Ti2VSi3 in Amm2, +1.6% biaxial strain in the (100) plane, other dimensions held
functional: TASK
N(E) within ~0.2 eV of EF: 0.535 states/eV per atom

Ni₆Ge₂Si in P6̄, #174
functional: HSE06
remark: doubtful: it relaxed to a cell whose proportions differ from the given one's by over 8%
N(E) within ~0.2 eV of EF: 0.188 states/eV per atom

WMoPt4 in P4/mmm, +2.4% uniaxial strain along [001]
functional: optB88-vdW
N(E) within ~0.2 eV of EF: 0.696 states/eV per atom
uniaxial tensile stress (negative in compression): 6.652 GPa

Cu-Al compound CuAl₅ in P6̄2m, #189
functional: LDA
N(E) within ~0.2 eV of EF: 0.399 states/eV per atom

Y-La-Pd-Cu compound YLaPdCu in F4̄3m, #216
functional: r2SCAN
N(E) within ~0.2 eV of EF: 0.695 states/eV per atom
mean carrier speed at the Fermi energy: 4.690 10⁵ m/s
polarization-averaged intraband plasma energy: 4.715 eV
(ρλ)_avg over directions: 11.70 10⁻¹⁶ Ω m²

Cr₂Sr₂OSe₂F₂ in I4/mmm, #139, at 12 GPa
functional: SCAN
N(E) within ~0.2 eV of EF: 0.215 states/eV per atom
spin polarization near EF: 72.51 %
largest local spin magnetic moment μ_spin: 3.625 μ_B

Hf₂Ta₂GeSi in P4mm, #99
functional: r²SCAN+SOC
N(E) within ~0.2 eV of EF: 0.551 states/eV per atom

titanium tungsten tantalum carbide TiWTaC₃ in Imm2, #44
functional: PBEsol
N(E) within ~0.2 eV of EF: 0.344 states/eV per atom
G_Hill: 225.4 GPa
isotropic Young's modulus in the Voigt–Reuss–Hill (VRH) scheme: 552.7 GPa
polarization-averaged intraband plasma energy: 6.625 eV
(ρλ)_avg over directions: 8.118 10⁻¹⁶ Ω m²
Hill-averaged Poisson ratio: 0.226

Cu-Pt-Al compound Cu₄PtAl₅ in P4/mmm, #123
functional: LDA
N(E) within ~0.2 eV of EF: 0.247 states/eV per atom

Co-Ag-Ni compound Co₃Ag₂Ni₃ in P3m1, #156
functional: PBEsol
N(E) within ~0.2 eV of EF: 1.063 states/eV per atom
spin polarization near EF: -68.18 %
G_Hill: 66.52 GPa
isotropic Young's modulus in the Voigt–Reuss–Hill (VRH) scheme: 178.5 GPa
second-order elastic constant C11: 320.3 GPa
second-order elastic constant C12: 159.4 GPa

titanium hafnium carbide Ti₂HfC in P6₃/mmc, #194, using the Ti₂AlC cell parameters
functional: OFR2
N(E) within ~0.2 eV of EF: 0.590 states/eV per atom

In-Sn compound InSn in P4/mmm, #123, -1% uniaxial deformation along [100]
functional: optPBE-vdW
N(E) within ~0.2 eV of EF: 0.536 states/eV per atom
mean carrier speed at the Fermi energy: 10.52 10⁵ m/s